Calculated properties

- HfMoCN(112̄0) slab (P3m1, No. 156), 7.4 Å thick film: r2SCAN density of states N(E) averaged over approximately EF ± 0.2 eV 0.509 states/eV per atom
- TiTa2Si6 (C222), (001) surface, 6.6 Å film: vdW-DF2 density of states N(E) averaged over approximately EF ± 0.2 eV 0.963 states/eV per atom
- CaF2-type CoSi₂(110) slab, 9.4 Å thick film: RPBE density of states N(E) averaged over approximately EF ± 0.2 eV 0.558 states/eV per atom
- L12-ordered CuAu₃: r2SCAN (remark: doubtful) density of states N(E) averaged over approximately EF ± 0.2 eV 0.233 states/eV per atom
- C54 TiGe₂(001) slab, 10.9 Å thick film: r2SCAN density of states N(E) averaged over approximately EF ± 0.2 eV 0.676 states/eV per atom
- 1T-RhTe2 (P-3m1): LDA density of states N(E) averaged over approximately EF ± 0.2 eV 0.533 states/eV per atom, mean Fermi velocity ⟨vF⟩ 6.533 10⁵ m/s
- MoReS4 (Cm), sheet, 2 layers: PBE density of states N(E) averaged over approximately EF ± 0.2 eV 0.460 states/eV per atom
- Cr₃B₄ (Immm, No. 71): r2SCAN+rVV10 density of states N(E) averaged over approximately EF ± 0.2 eV 0.609 states/eV per atom
- WIrO₄(010) slab (Cmmm, No. 65), 10.1 Å thick film: WC density of states N(E) averaged over approximately EF ± 0.2 eV 0.413 states/eV per atom
- W₅Mo₂(100) slab (Fmmm, No. 69), 7.9 Å thick film: PBE density of states N(E) averaged over approximately EF ± 0.2 eV 0.952 states/eV per atom
- ScMnNi₂P₂(010) slab (Pmc2₁, No. 26), 13.7 Å thick film: r2SCAN density of states N(E) averaged over approximately EF ± 0.2 eV 0.540 states/eV per atom, spin polarization near EF 10.88 %, largest local magnetic moment (spin contribution) 3.527 μB
- WCrSi4 (C2/m), (010) surface, 9.4 Å film: PBEsol (remark: doubtful) density of states N(E) averaged over approximately EF ± 0.2 eV 0.634 states/eV per atom
- Ta₃WN₄(100) slab (Imm2, No. 44), 7.3 Å thick film: PBEsol density of states N(E) averaged over approximately EF ± 0.2 eV 0.496 states/eV per atom
- Rh₃Al (P6₃/mmc, No. 194): BLYP density of states N(E) averaged over approximately EF ± 0.2 eV 0.795 states/eV per atom
- ZrBrCl(100) slab (P4/nmm, No. 129), 11.6 Å thick film: PW91 density of states N(E) averaged over approximately EF ± 0.2 eV 0.898 states/eV per atom
- PtCuAl₄(100) slab (I422, No. 97), 6.1 Å thick film: PBE density of states N(E) averaged over approximately EF ± 0.2 eV 0.456 states/eV per atom
- YAlGe (Cmcm), (010) surface, 20.6 Å film: PBEsol (remark: doubtful) density of states N(E) averaged over approximately EF ± 0.2 eV 0.356 states/eV per atom
- NbW (Cmmm), (010) surface, 11.2 Å film: LDA density of states N(E) averaged over approximately EF ± 0.2 eV 0.808 states/eV per atom
- Hf₄C₃N(112̄0) slab (R3̄m, No. 166), 8.1 Å thick film: PBE density of states N(E) averaged over approximately EF ± 0.2 eV 0.278 states/eV per atom
- AgCd (P-6m2), (11-20) surface, 6.0 Å film: PBEsol (remark: doubtful) density of states N(E) averaged over approximately EF ± 0.2 eV 0.334 states/eV per atom
- MnP-type CrP: PBE density of states N(E) averaged over approximately EF ± 0.2 eV 0.875 states/eV per atom
- zinc-blende SnGe: PBE+SOC (remark: doubtful) density of states N(E) averaged over approximately EF ± 0.2 eV 0.041 states/eV per atom
- Ni2Ge (Pnma), (100) surface, 10.3 Å film: PBEsol density of states N(E) averaged over approximately EF ± 0.2 eV 0.629 states/eV per atom
- ZrTe (P6̄m2, No. 187): PBE (remark: doubtful) density of states N(E) averaged over approximately EF ± 0.2 eV 0.164 states/eV per atom
- MoGeSi (Pmn21), (100) surface, 6.8 Å film: r2SCAN density of states N(E) averaged over approximately EF ± 0.2 eV 0.326 states/eV per atom
- MnP-type PdSi (Pnma), (010) surface, 8.7 Å film: PBEsol density of states N(E) averaged over approximately EF ± 0.2 eV 0.413 states/eV per atom
- rock-salt LaSe(110) slab (Fm3̄m, No. 225), 4.3 Å thick film: PBE density of states N(E) averaged over approximately EF ± 0.2 eV 1.230 states/eV per atom
- W, slab cut parallel to the (110) plane, approximately 9 Å thick, with Mo on the outermost W sites: PBEsol density of states N(E) averaged over approximately EF ± 0.2 eV 0.901 states/eV per atom
- TaNbN (P3m1), (11-20) surface, 4.6 Å film: rev-vdW-DF2 density of states N(E) averaged over approximately EF ± 0.2 eV 0.775 states/eV per atom
- CoNiSi₄(112̄0) slab (R3̄m, No. 166), 7.5 Å thick film: PBEsol density of states N(E) averaged over approximately EF ± 0.2 eV 0.386 states/eV per atom
- rock-salt TiN(110) slab, 9.0 Å thick film: LDA density of states N(E) averaged over approximately EF ± 0.2 eV 0.374 states/eV per atom
- PtNiGe₂ (Pmc2₁, No. 26): PBE density of states N(E) averaged over approximately EF ± 0.2 eV 0.299 states/eV per atom